Relaxed structures from a DFT study of Ti on Hf's site next to a vacancy of Hf in HfSiO4 (I41/amd)

They can include metastable forms, forms that only their symmetry keeps from distorting, and reference structures, such as a clean host or a free molecule. Many lattices were held, and may come from another functional. Learned potentials proposed many of the starting structures, and made any amorphous part.

A supercell with the defect (28 Hf, 120 O, 30 Si and 1 Ti atoms), relaxed in r2SCAN:
179
Lattice="9.8718 3.2906 8.9562 3.2906 -9.8718 -8.9562 -3.2906 9.8718 -8.9562" pbc="T T T"
O -0.012 0.074 -16.647
Si 0.094 1.377 -15.717
O 1.214 -1.777 -15.216
O 1.234 1.466 -14.55
Hf 3.298 1.64 -14.122
O 3.299 -0.445 -13.765
O 0.017 3.698 -13.103
Si 3.3 -1.653 -12.681
Hf 0.011 1.627 -12.704
O 2.075 -4.915 -12.263
O 2.07 1.649 -12.245
O 4.499 1.626 -12.249
O 2.076 -1.625 -11.615
O 4.515 -1.622 -11.604
Si 3.292 -4.934 -11.169
Si 3.287 1.652 -11.171
Hf 0.003 4.941 -11.193
O -0.003 0.431 -10.793
O 6.634 0.415 -10.771
O 6.588 2.822 -10.784
O -0.011 2.866 -10.781
O 3.312 -3.652 -10.146
O 3.293 0.44 -10.098
O 3.286 2.871 -10.105
O 3.259 -6.056 -10.04
Hf 3.293 -1.634 -9.697
Si 0.004 1.645 -9.709
Si 6.645 1.627 -9.685
Hf 3.264 4.947 -9.687
O 1.195 -1.644 -9.306
O 5.38 -1.64 -9.287
O 1.185 4.926 -9.283
O -1.235 4.953 -9.272
O 5.284 4.917 -9.247
O 5.407 -4.92 -8.611
O 1.218 1.642 -8.625
O 5.403 1.63 -8.635
O 7.845 1.644 -8.572
O -1.294 8.247 -8.578
Hf 3.315 -4.957 -8.306
Si 6.592 -1.638 -8.208
Hf 3.311 1.647 -8.215
Si -0.016 4.93 -8.188
Si 6.563 4.936 -8.228
O 3.888 -7.263 -7.832
O 3.29 -2.883 -7.82
O 3.286 -0.442 -7.788
O 3.269 3.718 -7.785
O 3.24 6.156 -7.785
O 6.604 -2.852 -7.129
O 6.584 -0.433 -7.122
O -0.011 3.71 -7.106
O 6.575 3.725 -7.128
O -0.002 6.144 -7.115
O 6.541 6.147 -7.126
Hf 6.598 -4.906 -6.684
Si 3.297 -1.678 -6.728
Hf 0.009 1.632 -6.722
Hf 6.605 1.65 -6.731
Si 3.278 4.935 -6.711
Hf -0.024 8.223 -6.715
O 2.115 -5.071 -6.362
O 4.531 1.634 -6.357
O 4.534 -4.952 -6.302
O 8.657 1.495 -6.268
O 2.092 1.669 -6.299
O 2.064 8.227 -6.313
O 4.496 8.245 -6.313
O 8.7 4.969 -5.784
O 2.078 -1.68 -5.652
O 4.509 -1.688 -5.649
O 8.663 -1.667 -5.626
O 2.071 4.911 -5.62
O 4.509 4.963 -5.649
Si 3.34 1.642 -5.262
Hf 6.588 4.944 -5.262
Si 3.303 -4.974 -5.249
Hf 6.574 -1.637 -5.219
Si 9.868 1.575 -5.196
Hf -0.008 4.923 -5.186
Si 3.283 8.225 -5.235
O 0.117 0.405 -4.881
O 6.587 -6.149 -4.751
O 6.592 -3.712 -4.793
O 6.567 0.43 -4.794
O 6.616 2.865 -4.817
O 0.019 6.998 -4.795
O 6.593 7.017 -4.792
O -0.11 2.818 -4.731
O 3.257 -3.746 -4.169
O 3.391 0.411 -4.202
O 9.832 2.828 -4.161
O 3.429 2.873 -4.207
O 3.277 9.435 -4.151
O 10.015 -3.772 -4.086
O 9.875 0.395 -4.091
O 3.298 7.014 -4.148
Si 6.595 -4.92 -3.701
Hf 3.259 -1.658 -3.741
Hf 9.875 -1.677 -3.702
Si 0.164 1.564 -3.733
Si 6.611 1.654 -3.734
Hf 3.294 4.94 -3.735
Si 6.594 8.255 -3.74
O 7.812 4.945 -3.357
O 1.176 -1.565 -3.338
O 5.333 -1.645 -3.312
O 7.775 -1.647 -3.309
O 1.214 4.928 -3.314
O 5.381 4.952 -3.331
O 1.426 1.707 -2.808
O 5.361 -4.905 -2.641
O 7.804 -4.914 -2.618
O 7.806 1.646 -2.639
O 5.408 1.666 -2.63
O 5.387 8.306 -2.644
O 7.788 8.294 -2.63
Hf 3.338 1.661 -2.358
Si 6.6 4.961 -2.26
Si 6.551 -1.637 -2.238
Hf 9.879 1.631 -2.237
Hf 3.289 8.23 -2.242
Hf 9.88 -4.965 -2.133
O 3.294 3.73 -1.851
O 9.837 -2.856 -1.829
O 3.235 -2.842 -1.826
O 3.185 -0.404 -1.822
O 9.86 -0.433 -1.803
O 3.32 6.159 -1.822
O 6.536 -0.411 -1.167
O 6.591 3.745 -1.172
O 6.602 6.189 -1.18
O 6.543 -2.841 -1.146
O 6.563 10.745 -1.055
Si 3.313 4.932 -0.752
Hf 6.583 8.252 -0.757
Si 9.854 -1.656 -0.736
Si 3.196 -1.623 -0.736
Hf 6.56 1.659 -0.747
O 10.983 -4.899 -0.391
O 4.154 1.666 -0.373
O 8.614 1.642 -0.333
O 4.525 8.244 -0.328
O 1.586 1.98 0.203
O 8.625 -1.651 0.331
O 4.437 -1.629 0.327
O 11.063 -1.642 0.347
O 4.53 4.932 0.331
O 8.656 4.932 0.325
Hf 6.541 -1.648 0.739
Si 9.852 1.636 0.723
Hf 6.587 4.949 0.753
Si 3.129 1.727 0.87
Ti 6.566 11.429 0.9
O 6.489 0.445 1.121
O 6.484 2.855 1.13
O 6.588 7.031 1.144
O 6.576 9.45 1.142
O 9.867 0.42 1.796
O 9.862 2.854 1.789
O 3.223 0.447 1.852
O 3.36 2.895 1.947
Hf 9.876 -1.663 2.223
Si 6.532 1.643 2.221
Si 6.581 8.23 2.244
O 7.804 4.886 2.64
O 5.39 4.984 2.685
O 7.782 1.646 3.245
O 5.352 1.611 3.334
O 7.795 8.229 3.32
Hf 9.861 1.629 3.67
Si 6.616 4.914 3.757
O 9.923 -0.437 4.104
O 6.564 3.682 4.804
Hf 6.561 1.632 5.214
O 8.626 1.569 5.522
O 8.798 4.349 6.287
Si 9.774 1.857 6.619
O 9.46 3.409 7.233
